DFT results

We ran r²SCAN on CaGa2Al [Cmcm] and found that its mean Bader charge on calcium atoms is 1.32 e, its mean Bader charge on gallium atoms is -0.96 e and its mean Bader charge on aluminum atoms is 0.60 e.

We ran r²SCAN on hexagonal Ba2Eu3Si7 [P-62m] and found that its logarithmic derivative of the magnetic moment with respect to volume is 0.04 and its bulk modulus (K) is 53.7 GPa.